Formula, Symmetry, Case, Functional, Remark, Result
gaseous phosphoryl chloride (POCl3), -, "P atom (bonded to O and 3 Cl), isolated molecule", r2SCAN+rVV10, -, d(P–O) 1.45 Å; d(P–Cl) 2.00 Å
monoclinic HfO2, "P21/c, #14", "P_O defect, charge state +1, 3-fold coordinated O site, C1 symmetry", PBEsol at r2SCAN's lattice, -, phosphorus–oxygen bond distance in the defect center 1.790 Å
monoclinic InGaZnO4, "P2/m, #10", "P_O defect, ordered rows of Ga and Zn, defect charge +1, C1 (pseudo-Cs) symmetry", HSE06 at r2SCAN's lattice, the structure may be metastable in r2SCAN, phosphorus–oxygen bond distance in the defect center 1.691 Å
alpha-quartz SiO2, -, "P_Si–Mg_Si complex, q = -1, point group C1", HSE06 at r2SCAN's lattice, -, minimum P-O bond distance at the defect site 1.466 Å